Calculated properties

At the HSE06 level, a neutral Pd-on-Ta antisite in Ta2PdC (space group R-3m) (28-atom cell) shows a density of states within about 0.4 eV of the Fermi level of 0.403 states/eV per atom.
At the r2SCAN-L level, LaAu4Ag2 (space group No. 139) shows a density of states within about 0.4 eV of the Fermi level of 0.470 states/eV per atom.
At the PBEsol level, neutral interstitial arsenic in BeAs2 (space group No. 14) (48 atoms per supercell) shows a net spin moment of the cell of 1 μB and a largest spin moment on one atom of 0.219 μB.
At the HSE06 level, a SrY2Ni4Ga2(001) slab (space group No. 12) (7.8 Å thick layer) (remark: doubtful: it includes the strain energy of another functional's geometry) shows a surface energy of 1.44 J/m2.
At the r2SCAN level, Ca3Mg4 (space group No. 176) shows a volume of 30.5 Å³/atom.
According to rev-vdW-DF2, a platinum-on-rhodium substitution in MgTiIrRh (space group No. 216) (1 of 8 replaced) has a density of states within about 0.4 eV of the Fermi level of 0.424 states/eV per atom.
At the rVV10 level, Ge4SSe2Te (space group No. 6) shows a formation energy of -0.24 eV/atom.
According to HSE06+D3(BJ), Hf2ZrV2Se10 (space group C2/m) has a largest spin moment on one atom of 1.681 μB.
At the r2SCAN level, the (010) surface of SrMn2F6 (space group C2/m) (6.1 Å film) (remark: not the ground state) shows a calculated band gap of 2.84 eV.
According to HSE06, a Sc2Hf2N3(110) slab (space group No. 12) (9.1 Å thick layer) has a work function of 3.52 eV.
According to LDA, a neutral Kr interstitial in Mg3Zr (space group P4/mmm) (48-atom cell, Zr-rich) (remark: doubtful: it includes the strain energy of another functional's geometry) has a formation energy of 5.06 eV.
According to r2SCAN, Ca4Nb4Sn3Ge (space group No. 38) has a volume of 24.2 Å³/atom.
According to r2SCAN, a gallium-on-tin substitution (site 2 of 2) in MgGeSn2O6 (space group No. 146) (1 of 8 replaced) has a net spin moment of the cell of 0.999 μB and a largest spin moment on one atom of 0.307 μB.
At the HSE06 level, the neutral oxygen vacancy in BaLaNO (space group No. 26) (relative to the pure elements, supercell of 32 atoms) shows a formation energy of 5.64 eV.
According to r2SCAN, a zinc-on-nickel substitution in Zr3Ni (space group No. 63) (1 of 6 replaced) has a lattice constant a of 3.263 Å, a lattice constant b of 10.79 Å, a lattice constant c of 9.167 Å, a mean distance from the doped site to its 6 nearest neighbours of 2.751 Å and a change in volume per atom of 1.274 %.
According to PBEsol, a beta-Sr2GeN2(110) slab (4.8 Å thick layer) has an electron affinity of 1.86 eV.
At the r2SCAN level, a neutral Ir vacancy (site 3 of 5) in Nb5Ir7 (space group Pmm2) (24-atom cell) shows a density of states within about 0.4 eV of the Fermi level of 0.808 states/eV per atom.
According to LDA, a Nb5Mo4(10-10) slab (space group No. 164) (7.8 Å thick layer) has a work function of 4.12 eV.
According to r2SCAN, Zn3HgSe2Te2 (space group No. 8) has a density of 6.204 g/cm³, a mean distance to the nearest neighbour of 2.539 Å, a lattice constant a of 8.512 Å, a lattice constant b of 8.515 Å, a lattice constant c of 12.69 Å and a β of the conventional cell of 109.5 °.
According to LDA, HfSb (space group P213) has a formation energy of -0.64 eV/atom.
According to SG4, the (010) surface of TiAl2 (space group Pmmn) (5.6 Å film) (remark: doubtful: it includes the strain energy of another functional's geometry) has a surface energy of 1.76 J/m2.
At the HSE06 level, neutral carbon in an interstitial position in MgCu6Al (space group No. 187) (relative to the pure elements, supercell of 24 atoms) (remark: doubtful: it includes the strain energy of another functional's geometry) shows a formation energy of 2.82 eV.
According to LDA, an arsenic-on-germanium substitution (4-fold site) in Sr2Ir4InGe3 (space group No. 21) (1 of 9 replaced) has a density of states within about 0.4 eV of the Fermi level of 0.466 states/eV per atom.
According to r2SCAN, a ScZr2Au6(100) slab (space group No. 12) (4.3 Å thick layer) has a calculated band gap of 0.00 eV.